NiCoTa (I4mm)
functional: DFT (PBEsol)
formation energy: -0.23 eV per atom

Na2AuCoO4 (Amm2)
functional: DFT (PBEsol)
remark: not the ground state
formation energy: -1.00 eV per atom

Ga3PAsSb (Cmc21)
functional: r²SCAN+SOC
remark: doubtful: it includes the strain energy of another functional's geometry
formation energy: -0.36 eV per atom

CuAg3Pb2Te6 (P1)
functional: DFT (PBEsol)
formation energy: -0.02 eV per atom

In3PAs2 (Imm2)
functional: DFT (PBEsol)
formation energy: -0.20 eV per atom

MgLaNi2As2 (P-3m1)
functional: HSE06 hybrid DFT
remark: doubtful: it includes the strain energy of another functional's geometry
formation energy: -0.92 eV per atom

Hg4CdZn3Te8 (Cm)
functional: DFT (PBEsol)
formation energy: -0.23 eV per atom

Zn3Mg2S2O3 (P1)
functional: HSE06 hybrid DFT
formation energy: -1.61 eV per atom

Mg3La3Cu3As2P4 (Cm)
functional: vdW-DF2
remark: doubtful: it includes the strain energy of another functional's geometry
formation energy: -0.92 eV per atom

Ni5CuSb2 (I4/mmm)
functional: DFT (PBEsol)
formation energy: -0.13 eV per atom

IrNi3 (P4/mmm)
functional: HSE06 hybrid DFT
remark: doubtful: it includes the strain energy of another functional's geometry
formation energy: 0.03 eV per atom

ZnHgCd3S5 (R3m)
functional: r2SCAN meta-GGA
formation energy: -0.72 eV per atom

V2NiCuO7 (Cc)
functional: HSE06 hybrid DFT
formation energy: -1.97 eV per atom

SnRbSe2S (P-1)
functional: DFT (PBEsol)
formation energy: -0.68 eV per atom

CdK2CsF5 (Immm)
functional: DFT-LDA
remark: doubtful: it includes the strain energy of another functional's geometry
formation energy: -2.72 eV per atom

Ga4AlZn3 (R-3m)
functional: DFT (PBEsol)
formation energy: 0.05 eV per atom

Cr5V4 (C2/m)
functional: SevenNet-l3i5 (machine-learned potential)
formation energy: -0.13 eV per atom

ZnAgY4 (P4/mmm)
functional: PET-OMAD-S (machine-learned potential)
formation energy: -0.22 eV per atom

Mg2GeSiO6 (P21/c)
functional: SevenNet-l3i5+D3(BJ) (machine-learned potential)
formation energy: -2.44 eV per atom

Ga2CaB2O7 (R-3c)
functional: DFT (PBEsol)
formation energy: -2.42 eV per atom

Zn3Cd2S4Se (I-4m2)
functional: AM05
remark: doubtful: it includes the strain energy of another functional's geometry
formation energy: -0.64 eV per atom

GaMo3B3 (Imm2)
functional: optPBE-vdW
remark: doubtful: it includes the strain energy of another functional's geometry
formation energy: -0.23 eV per atom

Au4ZrSc5 (P4/mmm)
functional: r²SCAN+SOC
remark: doubtful: it includes the strain energy of another functional's geometry
formation energy: -0.72 eV per atom

Ni2TaTiSi4 (Pmm2)
functional: SCAN+rVV10
formation energy: -0.38 eV per atom